Simulation summary

Q: What does rev-vdW-DF2 give for the reaction IrCl3* → IrCl2* + Cl* on Ir(111) precovered with 15.5 Zn per nm² (1.03 nm² cell)?
A: The Ir-Cl distance in the transition state (breaking bond) is 2.50 Å, the magnitude of the transition state's imaginary frequency (rigid slab) is 52 cm-1, the net Bader charge on the adsorbate in the transition state is -1.39 e and the zero-point correction to the forward barrier is -0.01 eV.